{"compound": "CaScIr", "space_group": "P4/nmm", "method": "DFT-r2SCAN", "avg. Bader charge (Ca) [e]": 1.31, "avg. Bader charge (Sc) [e]": 1.43, "avg. Bader charge (Ir) [e]": -2.75}
{"compound": "LaRhAl2", "space_group": "Cmcm", "method": "DFT-r2SCAN", "C44 [GPa]": 45.0, "C55 [GPa]": 72.1, "C66 [GPa]": 23.9}
{"compound": "Mg6PdZn", "space_group": "I4/mmm", "method": "DFT-r2SCAN", "plasma energy ħω_p [eV]": 6.82, "root-mean-square Fermi velocity [×10⁵ m/s]": 10.3, "ρ_0 × λ [×10⁻¹⁶ Ω m²]": 11.6, "minimum plasma frequency [eV]": 6.10, "ω_p,max [eV]": 7.16, "ρλ product along the best axis [×10⁻¹⁶ Ω m²]": 10.8}
{"compound": "Mn2ZnGa", "space_group": "P4/mmm", "method": "DFT-r2SCAN", "cell volume per atom [A^3/atom]": 14.2}
{"compound": "RbTl(BH4)2", "space_group": "R-3m", "method": "DFT-r2SCAN", "in-plane (ab) hole effective mass [m_0]": 1.5, "effective hole mass along the crystallographic c axis [m_0]": 1.1}
{"compound": "Rb3K3CrBr8", "space_group": "C2/m", "method": "DFT-HSE06", "theoretical minimum direct band gap [eV]": 3.07}
{"compound": "Sr4Au3Zn", "space_group": "Pmm2", "method": "DFT-r2SCAN", "theoretical energy gap including spin-orbit interaction [eV]": 0.00}
{"compound": "Ba2NiH4", "space_group": "C2/c", "method": "r2SCAN shifted to the HSE06 gap", "theoretical absorption edge offset above E_g [eV]": 0.15, "direct absorption edge (α = 10 μm⁻¹) [eV]": 1.82, "linear absorption coefficient (direct transitions, 589 nm) [per μm]": 18, "theoretical maximum power conversion efficiency of a 0.5 μm thick solar cell from direct absorption [%]": 28.8}